With r2SCAN meta-GGA, we obtain for rhombohedral ZnB₁₂N₂ [R-3m] a mass density of 3.28 g/cc and an E<sub>coh</sub> of 6.00 eV atom⁻¹.
Calculations on tetragonal VCa<sub>3</sub>O<sub>4</sub> [I4/mmm, tetragonal] with r2SCAN+U yield an atomic volume of 12.8 Å³ per atom.
Calculations on monoclinic Ca<sub>2</sub>Si<sub>5</sub>N<sub>8</sub> [Cc, monoclinic] with an estimate of Ce³⁺'s light (r2SCAN+U ΔSCF and a learned potential's force constants, scaled to measurement) yield an estimated photon energy of 5d → 4f emission from trivalent cerium of 2.60 eV.
With r2SCAN meta-GGA, we obtain for a (0001) slab of trigonal Al<sub>2</sub>Au<sub>2</sub>Ta<sub>2</sub>C [P-3m1, trigonal] (remark: on (0001), next to Au) a DFT-r2SCAN energy of side-by-side H<sub>2</sub>O dissociation products of 1.27 eV.
With DD-r2SCANH with spin-orbit coupling, we obtain for orthorhombic Mg<sub>3</sub>Se<sub>2</sub>S [Immm, orthorhombic] a theoretical energy band gap of 3.61 eV.
Calculations on triclinic Mo<sub>3</sub>P<sub>4</sub>O<sub>14</sub> [P-1, triclinic] with r2SCAN meta-GGA yield a formation energy from the elements of -2.06 eV atom⁻¹.
With r2SCAN meta-GGA, we obtain for cubic WV<sub>3</sub>C<sub>4</sub> [Pm-3m, cubic] a formation energy from the elements of -0.36 eV atom⁻¹.
With r2SCAN meta-GGA, we obtain for KTb3Ni8As8 [P4/mmm] a shear elastic modulus of 37 GPa and a tensile modulus of 95 GPa.
With r2SCAN meta-GGA, we obtain for a (110) slab of tetragonal CuRhMg<sub>2</sub>Sb<sub>2</sub> [I-42d, tetragonal] (remark: on (110), nearest to Rh) a DFT-r2SCAN reaction barrier for H<sub>2</sub> dissociation starting from the free molecule and clean surface of 0.03 eV.
Calculations on the neutral point defect Vac<sub>O</sub> in orthorhombic SnPdPr<sub>2</sub>O<sub>7</sub> [Imma, orthorhombic] with DFT (PBEsol) (remark: 4f moments left out) yield a total magnetic moment difference (cell with one vacancy minus perfect cell) of 0.00 Bohr magnetons.
Calculations on tetragonal GaMg<sub>2</sub>AgS<sub>4</sub> [I-42m, tetragonal] with r2SCAN meta-GGA yield a shear elastic modulus of 21 GPa and a tensile modulus of 57 GPa.
With r2SCAN meta-GGA, we obtain for V5ReSi2 [P-4m2] a bulk modulus B of 236 GPa.
With HSE06 hybrid DFT, we obtain for Ga7RhTi8O28 [P1] a formation energy from the elements of -2.47 eV atom⁻¹.
Calculations on trigonal Sb<sub>2</sub>S<sub>3</sub> (antimony sulfide) [P-3m1, trigonal] with HSE06+D3 yield a magnetization M of 0.00 μB per atom.
With r2SCAN meta-GGA, we obtain for the (110) surface of LaMn2Ni3 [Cmmm] a specific surface energy of 1.52 J/m².
With r2SCAN meta-GGA, we obtain for a (100) slab of cubic Zn<sub>2</sub>Pd<sub>6</sub>B [Fm-3m, cubic] a specific surface energy of 1.48 J/m².
With HSE06, as a correction to r2SCAN, we obtain for the (100) surface of NdTbGaAlO6 [P21] (against: GaN) (remark: a learned potential puts a cut that couldn't be used 0.15 J/m² lower; 4f levels left out) an IP (HSE06) of 7.26 eV and a HSE06 electron affinity of 0.43 eV.
With r2SCAN meta-GGA, we obtain for tetragonal GaNi<sub>4</sub>Si<sub>7</sub> [I4<sub>1</sub>/a, tetragonal] a mass density of 5.29 g/cc, a decomposition energy ΔE<sub>d</sub> (compound minus competing phases) of -11 meV per atom, an E<sub>coh</sub> of 4.89 eV atom⁻¹ and an electronic density of states at the Fermi level N(E<sub>F</sub>) of 0.22 per eV per atom.
Calculations on AgGaTeS [Cc] with G₀W₀@r2SCAN (with r2SCAN's spin-orbit coupling added) yield a theoretical minimum direct band gap (G0W0+SOC) of 1.65 eV and a theoretical energy of the minimum direct gap above E<sub>g</sub> in G₀W₀ with SO coupling of 0.00 eV.
With r2SCAN meta-GGA, we obtain for a (0001) slab of trigonal Cu<sub>2</sub>ThAs<sub>2</sub> [P-3m1, trigonal] an ionisation energy of 4.60 eV.
Calculations on the (120) surface of B2AsP [Pmc21] with r2SCAN+rVV10 yield a specific surface energy of 1.65 J/m².
Calculations on orthorhombic NiAgF<sub>3</sub> [Pnma, orthorhombic] with r2SCAN meta-GGA yield an atomic volume of 12.0 Å³ per atom.
With r2SCAN meta-GGA, we obtain for a (221) slab of monoclinic Mo<sub>4</sub>W<sub>5</sub>Ta<sub>3</sub> [C2/m, monoclinic] a specific surface energy of 3.24 J/m².
Calculations on the (121) face of Ag$_2$BeSiSe$_4$ [I-4, #82] with r2SCAN meta-GGA yield a specific surface energy of 0.41 J/m².
Calculations on tetragonal La<sub>5</sub>BaSb<sub>2</sub>Te<sub>4</sub> [P4/mmm, tetragonal] with r2SCAN+rVV10 yield a mass density of 6.21 g/cc, a decomposition energy ΔE<sub>d</sub> (compound minus competing phases) of 33 meV per atom, an E<sub>coh</sub> of 5.03 eV atom⁻¹ and an electronic density of states at the Fermi level N(E<sub>F</sub>) of 0.43 per eV per atom.
Calculations on a (010) slab of orthorhombic NiSi (nickel monosilicide) [Cmcm, orthorhombic] with learned potential, on a structure that it relaxed and DFT didn't yield a H adsorption energy from a machine-learned potential (geometry optimized with that potential, not DFT) of -0.22 eV, an E<sub>ads</sub> of CO (MLIP energy and geometry, no DFT relaxation) of -0.75 eV and a H adsorption energy minus CO adsorption energy from a machine-learned potential (geometry optimised with that potential, not DFT) of 0.52 eV.
Calculations on Ta4CN3H3 [P-6m2] with r2SCAN meta-GGA yield a mass density of 13.62 g/cc, an E<sub>coh</sub> of 6.07 eV atom⁻¹ and an electronic density of states at the Fermi level N(E<sub>F</sub>) of 0.20 per eV per atom.
Calculations on tetragonal Sn<sub>3</sub>Mo [P4<sub>2</sub>/mnm, tetragonal] with DFT (PBEsol) yield a magnetization M of 0.00 μB per atom.
Calculations on tetragonal BaAc₉ON₈H [P4/mmm, tetragonal] with r2SCAN+rVV10 yield an E<sub>surf</sub> for the lowest-energy termination of the most easily formed face of 0.52 J/m².
With HSE06 hybrid DFT, we obtain for MgTi4(PO4)6 [R-3] a formation energy from the elements of -2.71 eV atom⁻¹.
Calculations on a (100) slab of double perovskite barium magnesium tungstate [Fm-3m, cubic] with r2SCAN meta-GGA yield a specific surface energy of 1.29 J/m².
With r2SCAN+D4, we obtain for monoclinic LiBiO<sub>4</sub>H<sub>2</sub> [C2/c, monoclinic] an atomic volume of 10.6 Å³ per atom.